[HSE06] Cr2Cu2SbS6 [C2/m], spins parallel: net magnetic moment = 0.45 μB/atom
[HSEsol] C₄H₆N₄O₃Se₂ [P1̄]: calculated band gap = 4.17 eV
[PBEsol] Al1 Mn2 S8 V3 [R3̄m], with the lattice vectors of Mn₂Cr₃AlS₈: density of states within about 0.4 eV of the Fermi level = 0.573 states/eV per atom, spin polarisation near the Fermi level = -75.05 %, largest spin moment on one atom = 3.724 μB
[MACE-MPA-0 (machine-learned potential)] Sr2CaMgCl8 [Cmmm], -1% biaxial strain in the (100) plane: energy relative to the unstrained cell = 1.218 meV/atom, mean in-plane stress, positive in tension = -0.666 GPa